First-principles data

formula  case  theory  remark  result
vapor-phase oxidative addition (OA) step Mo(CO)5 + HCl → MoHCl(CO)5  -  ωB97M-V//ωB97X-D3(BJ)  this method missed its lab check on transition metals' reaction enthalpies  ΔH_rxn at 298 K -84.9 kJ mol⁻¹; Gibbs free energy of reaction at 100 °C and 1 bar -35.6 kJ mol⁻¹; Gibbs free energy of reaction at 200 °C and 1 bar -22.2 kJ mol⁻¹; Gibbs free energy of reaction at 300 °C and 1 bar -8.8 kJ mol⁻¹; Gibbs free energy of reaction at 400 °C and 1 bar 4.4 kJ mol⁻¹
the gas-phase reaction SiCl3CH2CHCH2 → SiCl3CHCHCH2 + H  -  rev-vdW-DF2//PBE0-D3(BJ)  not checked against measurements  enthalpy of reaction at 298 K 349.7 kJ mol⁻¹
gas-phase reaction TaCl5 + NH3 → TaCl4(NH2) + HCl  -  CCSD(T)//PBE0-D3(BJ)  not checked against measurements  enthalpy of reaction at 298 K 11.2 kJ mol⁻¹
abstraction reaction SiH2Cl2 + CH3 → SiHCl2 + CH4 in the gas phase  -  PBE0-D3(BJ)//ωB97X-D3(BJ)  -  ΔH_rxn at 298 K -62.8 kJ mol⁻¹
gas-phase reaction AlMe2(OiPr) + H2O → AlMe2(OH) + iPrOH  -  ωB97M-V//PBE0-D3(BJ)  not checked against measurements  enthalpy of reaction at 298 K 0.9 kJ mol⁻¹; Gibbs energy change on reaction at 298 K and 1 bar -7 kJ mol⁻¹; Gibbs energy change on reaction at 500 K and 1 bar -15 kJ mol⁻¹; Gibbs energy change on reaction at 700 K and 1 bar -24 kJ mol⁻¹
homogeneous gas reaction in which Co(CH2CHCH2)(CO)3 and Al(CH3)2Cl swap ligands to yield CoCl(CO)3 and Al(CH2CHCH2)(CH3)2  -  ωB97M-V//ωB97X-D3(BJ)  not checked against measurements  ΔH_rxn at 298 K 74.2 kJ mol⁻¹; Gibbs free energy of reaction at 100 °C and 1 bar 58.8 kJ mol⁻¹; Gibbs free energy of reaction at 200 °C and 1 bar 54.6 kJ mol⁻¹; Gibbs free energy of reaction at 300 °C and 1 bar 50.2 kJ mol⁻¹; Gibbs free energy of reaction at 400 °C and 1 bar 45.8 kJ mol⁻¹
gas-phase reaction Si(tBu)4 → SiH(tBu)3 + Me2C=CH2  -  ωB97M-V//PBE0-D3(BJ)  not checked against measurements  enthalpy of reaction at 298 K 55.1 kJ mol⁻¹; Gibbs energy change on reaction at 298 K and 1 bar -13 kJ mol⁻¹; Gibbs energy change on reaction at 500 K and 1 bar -57 kJ mol⁻¹; Gibbs energy change on reaction at 700 K and 1 bar -100 kJ mol⁻¹
gas-phase reaction CoCl2(tmeda) + H2 → CoHCl(tmeda) + HCl  tmeda: tetramethylethylenediamine  CCSD(T)//PBE0-D3(BJ)  not checked against measurements  enthalpy of reaction at 298 K 166.7 kJ mol⁻¹
the gas-phase oxidative addition RhCl3 + HI → RhHCl3I  -  PW6B95-D3(BJ)//ωB97X-D3(BJ)  the same calculation in ωB97M-V missed its lab check on transition metals' reaction enthalpies; a ground state's spin is unsure; a species has a lower, rearranged form  ΔH_rxn at 298 K -33.2 kJ mol⁻¹
gas-phase reaction HCl + Si(OCH3)(OSiH3)3 → CH3OH + SiCl(OSiH3)3  second reactant: a molecular model of a methoxy group; surface modeled: silica  ωB97M-V//ωB97X-D3(BJ)  not checked against measurements  ΔH_rxn at 298 K 19.4 kJ mol⁻¹; Gibbs free energy of reaction at 100 °C and 1 bar 10.4 kJ mol⁻¹; Gibbs free energy of reaction at 200 °C and 1 bar 7.8 kJ mol⁻¹; Gibbs free energy of reaction at 300 °C and 1 bar 5.3 kJ mol⁻¹; Gibbs free energy of reaction at 400 °C and 1 bar 2.8 kJ mol⁻¹
gas-phase reaction MoOCl4 + SiF(OSiH3)3 → Mo(OSi(OSiH3)3)Cl4F  second reactant: a molecular model of a fluoride; surface modeled: silica  ωB97M-V//ωB97X-D3(BJ)  not checked against measurements  ΔH_rxn at 298 K 61.0 kJ mol⁻¹; Gibbs free energy of reaction at 100 °C and 1 bar 130.2 kJ mol⁻¹; Gibbs free energy of reaction at 200 °C and 1 bar 149.3 kJ mol⁻¹; Gibbs free energy of reaction at 300 °C and 1 bar 168.3 kJ mol⁻¹; Gibbs free energy of reaction at 400 °C and 1 bar 187.2 kJ mol⁻¹
gas-phase reaction AlI3 + HF → AlFI2 + HI  -  ωB97M(2)//PBE0-D3(BJ)  -  enthalpy of reaction at 298 K -29.1 kJ mol⁻¹
gas-phase reaction Al(C2H5)2(CH3O) → AlH(C2H5)(CH3O) + C2H4  -  CCSD(T)//PBE0-D3(BJ)  the same calculation in ωB97M-V missed its lab check  enthalpy of reaction at 298 K 114.7 kJ mol⁻¹
gas-phase reaction GeCl3(NEt2) → GeHCl3 + EtN=CHMe  -  CCSD(T)//PBE0-D3(BJ)  not checked against measurements  enthalpy of reaction at 298 K 99.4 kJ mol⁻¹
gas-phase reaction Sn(NEt2)4 + H2O → Sn(NEt2)3(OH) + HNEt2  -  ωB97M(2)//PBE0-D3(BJ)  not checked against measurements  enthalpy of reaction at 298 K -34.4 kJ mol⁻¹
gas-phase reaction ZnH(tBu) → Zn + isobutane  -  PBE0-D3(BJ)  not checked against measurements  enthalpy of reaction at 298 K -58.4 kJ mol⁻¹; entropy change of the reaction at 298 K and 1 bar 111 J/(mol K)